crystal, space group, case, method, remark, N↑ − N↓ summed over all Ga atoms [electrons], N↑ − N↓ summed over all In atoms [electrons], N↑ − N↓ summed over all O atoms [electrons], N↑ − N↓ summed over all Sn atoms [electrons], N↑ − N↓ summed over all Zn atoms [electrons]
IGZO, No. 10, "O_i–Sn_Ga complex, Ga/Zn row ordering, 0 charge state, spin-1/2, near-C1 symmetry", HSE, this charge is never the stable one, 0.00, 0.00, 1.02, 0.00, -0.01